Computed values

- CoCu7Al6 in R-3m: r2SCAN V/N 12.4 Å^3/atom
- Ni2 Sc3 Zn1 in Fd-3m, No. 227: r2SCAN V/N 16.5 Å^3/atom
- Br1 Cd1 P1 Zn1 in Pna21, No. 33: r2SCAN V/N 26.6 Å^3/atom
- B3 Hg2 Sc1 Zr1 in P-3m1, No. 164: r2SCAN V/N 14.5 Å^3/atom
- Li2 N4 Zr3 in P63mc, No. 186: r2SCAN V/N 11.1 Å^3/atom
- YPt3Cu6Au3 in Imm2: LDA V/N 14.2 Å^3/atom
- Ge7 O32 U1 V8 in Fmm2, No. 42: r2SCAN+U V/N 9.9 Å^3/atom
- Cs3TeSe in P-6: r2SCAN+rVV10 V/N 46.9 Å^3/atom